MgCuAgHfTe4 (I-4)
functional: PET-MAD-S 1.6 (machine-learned potential)
polycrystalline transverse sound velocity: 1.301 km/s
Debye temperature (elastic): 138.8 K

ordered AlAs0.25Sb0.75 (I-42m)
functional: PBEsol
polycrystalline transverse sound velocity: 2.737 km/s
Debye temperature (elastic): 300.1 K

ordered Cs0.75Rb0.25PbI3 (Pm)
functional: r2SCAN
polycrystalline transverse sound velocity: 1.109 km/s
Debye temperature (elastic): 102.8 K

InZnRhO4 (Imma)
functional: HSEsol
polycrystalline transverse sound velocity: 3.020 km/s
Debye temperature (elastic): 447.8 K

LiLa2TaS4O2 (P1)
functional: PBEsol
polycrystalline transverse sound velocity: 2.205 km/s
Debye temperature (elastic): 273.5 K

ordered Ba2Zn0.25Cd0.75 (C2/m)
functional: PET-MAD-S 1.6 (machine-learned potential)
polycrystalline transverse sound velocity: 1.427 km/s
Debye temperature (elastic): 131.8 K

La3Cd2Sn2 (Immm)
functional: PBEsol
polycrystalline transverse sound velocity: 1.905 km/s
Debye temperature (elastic): 204.8 K

ordered Cs1.5K0.5AuAs (Pm)
functional: PBEsol
polycrystalline transverse sound velocity: 1.085 km/s
Debye temperature (elastic): 112.1 K